Within PBEsol, the band of the N-H stretch of weakly hydrogen-bonded NH2 bonded to Hf and Si (the lower in wavenumber of 2 such; one mode per cell) at the reacting site after the step N-H* + Hf(NEtMe)4 → N-Hf(NEtMe)3* + HNEtMe on α-cristobalite SiO₂(101) at a coverage of 4.9 NH₂ nm⁻² (1.6 nm² supercell) (remark: not checked against measurements; one of several forms of this termination; the product may have lower forms) is found to have an IR intensity per cell with the field normal to the surface of 0.7 km/mol.
The band of the bend of SiH bonded to Ge and two Si (2 modes per cell) at the reacting site after the step Si2H6(g) → Si2H5* + H* (at two bonded surface atoms (bare Ge and bare Ge)) on otherwise hydrogen-covered silicon (110) face (1.3 nm² supercell) was studied in r2SCAN+rVV10 (remark: not checked against measurements; the product may have lower forms), where its IR intensity per cell with the field normal to the surface equals 1.9 km/mol.